HSE06+D3 gives Li2SnSeS2 in Cmc21 a formation energy per atom of -1.0 eV/atom.

LDA predicts that chalcopyrite copper aluminum disulfide has a mass per unit volume of 3.66 g/cc and a formation energy with respect to competing phases of -37 meV/atom. Experiment gives it a density of 3.47 g/cm³ (chalcopyrite).

r2SCAN predicts that tetragonal BeN₄Si₂Zn in I4̄ has a modulus of rigidity (G) of 151 GPa and a Young modulus of 370 GPa.

r2SCAN gives tetragonal Nb-Al compound Nb₃Al₂ in P4/mbm a compression modulus of 166 GPa.

r2SCAN gives tetragonal Cu₄GeO₄ in P4₂/n a LTC in the direction of easiest heat flow at 300 K from the phonon Boltzmann equation at the r2SCAN level of 2.35 W m⁻¹ K⁻¹.

r2SCAN+rVV10 predicts that rhombohedral sodium lutetium telluride NaLuTe₂ in R3̄m has a LTC in the direction of easiest heat flow at 300 K from the phonon Boltzmann equation at the r2SCAN level of 2.86 W m⁻¹ K⁻¹.

r2SCAN gives tetragonal niobium cobalt silicide Nb₄CoSi(100) surface in P4/mcc (nonmagnetic calculation) a surface energy of 2.8 J/m².

r2SCAN predicts that monoclinic barium strontium oxide BaSr₄O₅(101) surface in C2/m has a surface energy of 0.6 J/m².

r2SCAN+rVV10 predicts that orthorhombic Th-Sn compound ThSn₂(001) surface in Cmcm has an electron work function of 3.8 eV.

r2SCAN+rVV10 predicts that tetragonal magnesium cadmium zinc selenide Mg₂CdZnSe₄ in I4̄2m has a LTC in the direction of easiest heat flow at 300 K from the phonon Boltzmann equation at the r2SCAN level of 7.61 W m⁻¹ K⁻¹.

r2SCAN gives SrPdCu in Pnma a V/N of 21 Å3/atom.

evGW0 gives chalcopyrite cadmium silicon arsenide a theoretical band-gap energy of 1.6 eV. Measurements on it find a band gap of 1.55 eV (chalcopyrite).

derived from AMSET without the carriers' screening of phonons (r2SCAN's bands fitted to HSE06's, with spin-orbit coupling), and from the phonons' Boltzmann equation (r2SCAN) gives stannite-type CuInSe₄Zn₂ a peak n-type ZT at 600 K with the lattice thermal conductivity scaled from 300 K of 0.086.

r2SCAN predicts that orthorhombic strontium rhodium boride Sr₃Rh₈B₆(013) surface in Fmmm has a surface energy of 1.6 J/m².

r2SCAN predicts that cubic barium lanthanum oxide BaLa₂O₄ in Fd3̄m has a modulus of rigidity (G) of 28 GPa and a Young modulus of 76 GPa.

r2SCAN predicts that cubic terbium erbium telluride Tb₆ErTe₈ in Fm3̄m has a formation energy per atom of -1.6 eV/atom.